Calculated properties

[RPBE//r²SCAN+rVV10] bare W(110) slab, inhibitor layer of butylamine (bound by BuNH2 → C4H10N* + ½ H2), surface cell area 1.48 nm² (remark: r2SCAN+rVV10 missed its lab check on layers' densities and losses; this form may be reached only by further steps): reaction energy per added molecule from 4 to 4.7 per nm² = 0.22 eV, reaction energy per added molecule from 4.7 to 5.4 per nm² = 0.40 eV, reaction energy per added molecule from 5.4 to 6.1 per nm² = 1.66 eV, reaction energy per added molecule from 6.1 to 6.7 per nm² = 4.08 eV
[r2SCAN] an extra Cu atom in hydrogenated amorphous silicon carbide (SiC:H) with 42% H, charge -1, Fermi level at mid-gap, mean over cells' lowest sites (remark: not checked against measurements; the glass is a bond-switching model): E_sol (ref. bulk Cu) = 1.68 eV, E_sol vs. isolated Cu atom = -2.22 eV
[r2SCAN] a-InGaZnO (In:Ga:Zn = 2:1:2), O atom (bonded to 2 In and 1 Zn; 3.91 Å from the defect) at interstitial H (charge +1; as a hydroxyl; nearest metals In at 2.5 Å, Zn at 2.7 Å, In at 2.8 Å, Ga at 2.9 Å and In at 3.1 Å) (remark: such values missed their lab check; a learned potential made the glass): C_Q(¹⁷O) = 3.25 MHz, quadrupole asymmetry parameter η = 0.60
[detailed balance with unit sticking on RPBE//rev-vdW-DF2] PF3* on Si-terminated CoSi2(111) (remark: the same calculation in rev-vdW-DF2 missed its lab check on binding energies): log10(k_d/s⁻¹) for desorption at 200 °C = 11.0, log10(k_d/s⁻¹) for desorption at 300 °C = 12.0, log10(k_d/s⁻¹) for desorption at 400 °C = 12.7
[rev-vdW-DF2] SiH2SiH2 adsorbed on the Co/Si termination of CoSi(100) (remark: this method missed its lab check): formation energy w.r.t. SiH4(g) + H2(g) = -2.16 eV
[PBEsol on r²SCAN geometries] Pt (Fm-3m), Mg on Pt's site at the intrinsic stacking fault on (111) (remark: not checked against measurements): segregation energy at the site closest to the fault plane (negative = bound) = -0.042 eV, E_seg at the most stable site near the fault, negative for binding = -0.072 eV
[r2SCAN] K2SrIn7 (Cmcm, orthorhombic), r2SCAN-optimized geometry with lattice parameters a < b < c: ballistic conductance per unit area across the (111) plane = 0.195 ×10¹⁵ S/m²
[B2GP-PLYP-D3(BJ)//ωB97X-D3(BJ)] electron-attachment-induced fragmentation of vapor-phase IrCl3 into IrCl2⁻ and neutral Cl (remark: not checked against measurements): minimum energy thermochemically required for the reaction at 0 K = -0.57 eV
[LAK on r²SCAN geometries] gallium-doped Si3Ge (P-4m2) with [Ga_Ge] = 1.5×10²¹ cm⁻³ (12.5% of that sublattice), ordered alloy supercell, periodic charge-neutral doping, pristine r2SCAN lattice constants, SOC not included (remark: not checked against measurements): no. of itinerant holes per dopant atom = 1
[ωB97M-V/SMD//B3LYP-D4] second intermediate in the aqueous cleavage of the Si-O bond of Si(OH)3-OSi(OH)3 (a cluster model of SiO2) by HF2⁻ with NH4⁺, 3 further explicit waters, etchant at 1 mol/L, its parts already together, associative path; at this point: adduct: Si–O(leaving group) Wiberg bond index = 0.39, IAO charge on the central Si atom = 1.93 e, IAO charge on the leaving O = -0.87 e, Wiberg bond order (WBO) of the new silicon–fluorine bond = 0.53
[HSE06 on r²SCAN geometries] a-InGaZnO (In:Ga:Zn = 2:2:1), no defects introduced (remark: such values missed their lab check, which had only other elements; a learned potential made the glass): average absolute indium-115 quadrupole coupling constant C_Q (mean of 8 quenched samples) = 220 MHz, minimum over 8 quenched structures of the average absolute quadrupolar coupling C_Q for ¹¹⁵In = 201 MHz, average absolute indium-115 quadrupole coupling constant C_Q (largest of 8 quenched samples) = 241 MHz, scatter (1σ) of the mean size of the quadrupole coupling C_Q of ¹¹⁵In (over 8 quenched samples) = 14 MHz
[r2SCAN] B3 aluminum monophosphide, Mo(i) defect: minimum Mo–Al interatomic distance in charge state +3 = 2.60 angstrom, minimum Mo–Al interatomic distance in charge state +2 = 2.52 angstrom, minimum Mo–Al interatomic distance in charge state +1 = 2.49 angstrom, minimum Mo–Al interatomic distance in charge state 0 = 2.47 angstrom